TiN(111), with a full layer of O in the places of the next N, and H on one O in three, tetrakis(dimethylamido)hafnium adsorbed on a full inhibitor layer of 3-hexyne (bound by hexyne + H* → C6H11*; 3.1 per nm²), less one molecule per cell,, 1.62 nm² cell
functional: optB88-vdW//r²SCAN+rVV10
remark: not checked against measurements
molecular ΔE_ads (negative for binding): -0.83 eV